{"compound": "free-standing HfO2 slab (parent phase: polar orthorhombic Pca21, orientation: (100), cation layers: 6)", "system": "c-axis polarization, clean 1×2 cell, 2 substitutional Al on Hf and 1 O vacancy per 51 Å² cell, dopants at mid-thickness", "method": "r2SCAN+rVV10", "remark": "not checked against measurements; the doped film is only metastable", "average change in bond vectors upon doping, cation layer 1 counted inward from the surface, mean over both sides [Å]": 0.18, "average change in bond vectors upon doping, cation layer 2 counted inward from the surface, mean over both sides [Å]": 0.27, "average change in bond vectors upon doping, cation layer 3 counted inward from the surface, mean over both sides [Å]": 0.37}